Within r²SCAN+rVV10, the reaction Si-CH3 + HBr → Si-Br + CH4 of one molecule with one Si-CH3 bond in porous organosilica glass (SiCOH) with Me/Si = 2/3 (simulation cell: Si27C18O45H54) (at one 1.84 Å bond picked for a low transition state, with the attacked Si bonded to 3 O and 1 C, and the leaving C to 3 H and 1 Si at angles of 111°, 111° and 112° to the bond, with the molecule beside it, before it reacts) (remark: the glass is a bond-switching model) is found to have a net Bader charge of the silicon atom under attack of 3.16 e, a QTAIM charge of the leaving C atom of -0.72 e, a q_Bader(Br of the molecule) of -0.23 e and an AIM charge on the hydrogen atom being transferred of 0.22 e.
The reaction Si-H + HBr → Si-Br + H2 of one molecule with one Si-H bond in amorphous SiCN:H with a hydrogen content of 21 at.% (simulation cell Si46N32C26H28) (at one 1.49 Å bond picked as typical, with the attacked Si bonded to 1 H, 1 N and 2 C, and the leaving H to 1 Si, before the molecule comes) was studied in r²SCAN+rVV10 (remark: the glass is a bond-switching model), where its net Bader charge of the silicon atom under attack equals 2.80 e and its QTAIM charge of the leaving H atom equals -0.67 e.
The reaction Si-O + HCl → Si-Cl + H-O of one molecule with one Si-O bond in La2Si2O7 in the amorphous state (at one 1.69 Å bond picked as typical, with the attacked Si bonded to 4 O, and the leaving O to 2 Si and 1 La at angles of 90° and 135° to the bond, at the transition state) was studied in r²SCAN+rVV10 (remark: a learned potential made the glass; other bonds change too; the highest of 3 saddles; leaves out any barrier to the bond's final parting), where its net Bader charge of the silicon atom under attack equals 3.21 e, its QTAIM charge of the leaving O atom equals -1.64 e, its q_Bader(Cl of the molecule) equals -0.36 e and its AIM charge on the hydrogen atom being transferred equals 0.36 e.